First-principles data

| crystal | space group | theory | remark | heat of formation [eV atom⁻¹] | measured |
|---|---|---|---|---|---|
| CsCrAsPTe7 | P1 | PBE | doubtful: the run may have ended in a false, metastable or unconverged electronic or spin state | -0.06 | - |
| AsP | R3m | LDA | doubtful: it includes the strain energy of another functional's geometry | 0.03 | - |
| CoAuSi4 | R-3m | PET-OMat-S (machine-learned potential) | - | -0.12 | - |
| AgIn | C2/m | optB88-vdW | doubtful: it includes the strain energy of another functional's geometry | 0.04 | - |
| ordered Mg2Sn0.5Ge0.5O2Se2 | Cm | LDA | - | -1.53 | - |
| Hf4ZrC5 | R-3m | LDA | doubtful: it includes the strain energy of another functional's geometry | -1.02 | - |
| ordered In0.2Ga0.4Al0.4As | R3m | PET-MAD-S 1.6+D3(BJ) (machine-learned potential) | - | -0.47 | - |
| Ta4Cr3WN8 | P-6m2 | MS2 | doubtful: it includes the strain energy of another functional's geometry | -0.73 | - |
| TiW2 | P-3m1 | PBEsol | - | -0.08 | - |
| BiSbTe3 | P2/m | PET-OMat-S+D3(BJ) (machine-learned potential) | - | -0.18 | - |
| SrCaTe2 | P4/mmm | PBEsol+D3(BJ) | - | -1.80 | - |
| In6Ga6P9SbAs2 | Pm | PET-OMat-S (machine-learned potential) | - | -0.27 | - |
| MnFeGe2 | P21 | SevenNet-l3i5 (machine-learned potential) | - | -0.16 | - |
| TiSnGe4O12 | C2 | LDA | doubtful: it includes the strain energy of another functional's geometry | -2.14 | - |
| KBa3 | P63/mmc | PET-MAD-S 1.6 (machine-learned potential) | - | 0.12 | - |
| Na3Y3Se5S | Cm | PBEsol | - | -1.75 | - |
| AuTlI4 | P21/c | TPSS | doubtful: it includes the strain energy of another functional's geometry | -0.29 | - |
| Mg6TeSe5 | P31m | PBEsol | - | -1.15 | - |
| Ag4CuAl5 | P-6m2 | PBE+D3(BJ) | doubtful: it includes the strain energy of another functional's geometry | -0.05 | - |
| Nb2O5 (niobia) | Pbam | PBEsol | doubtful: it includes the strain energy of another functional's geometry | -2.65 | Nb2O5 (phase not stated): formation enthalpy -463.2 kcal/mol, or -2.869 eV/atom (298 K) |
| SrTe2O6 | Cmcm | r²SCAN | - | -1.62 | - |
| BeZnSTe | Cm | PBEsol | - | -0.60 | - |
| Ru2CuAl6 | C2/m | PET-MAD-S 1.6 (machine-learned potential) | - | -0.51 | - |
| γ′-TaCo3 | - | WC | doubtful: it includes the strain energy of another functional's geometry | -0.28 | - |
| Zr3SiGe2N8 | C2 | PBE | - | -0.75 | - |
| Cd4Te3S | Pm-3m | r²SCAN | - | -0.40 | - |
| W5Mo2 | I4/mmm | SevenNet-l3i5 (machine-learned potential) | - | -0.02 | - |
| Mg3In2SiO8 | Cm | rSCAN | doubtful: it includes the strain energy of another functional's geometry | -2.57 | - |
| AgCu2Sn | P21/m | PBE+D3(BJ) | doubtful: it includes the strain energy of another functional's geometry | 0.03 | - |
| Ni3In2Bi2 | C2/m | PBE | - | -0.05 | - |
| CuPt-ordered Ga2AsSb | R3m | PET-OMAD-S (machine-learned potential) | - | -0.19 | - |
| AlNbO4 | Cmc21 | r²SCAN | - | -2.86 | - |